First-principles data

Be-substituted GaAlAs2 (P-4m2, 6.25% of Ga atoms replaced, dopant density 6.8×10²⁰ cm⁻³) (ordered alloy phase, periodic dopants in the neutral charge state, undoped r2SCAN lattice vectors, spin-orbit effects omitted) was studied in r2SCAN (remark: not checked against measurements), where its band velocity relative to the undoped band's (corrected for the array's band folding, at the Fermi surface) equals 0.99, its spectral weight kept by the unfolded band (at the Fermi surface) equals 99 %, its share of the band on Be (at the Fermi surface) equals 0.8 % and its share of the band on the replaced atom before doping (at the Fermi surface) equals 0.9 %.

2H-MoS2 (space group P63/mmc) with Nb replacing 3.12% of the Mo atoms (5.8×10²⁰ cm⁻³) (layered bulk, periodic dopants (q = 0), undoped r2SCAN+rVV10 cell, w/o SOC) was studied in HSE06 on r2SCAN+rVV10 geometries (remark: not checked against measurements), where its band velocity relative to the undoped band's (corrected for the array's band folding, at the Fermi surface) equals 1.02, its spectral weight kept by the unfolded band (at the Fermi surface) equals 84 %, its share of the band on Nb (at the Fermi surface) equals 4.9 % and its share of the band on the replaced atom before doping (at the Fermi surface) equals 2.1 %.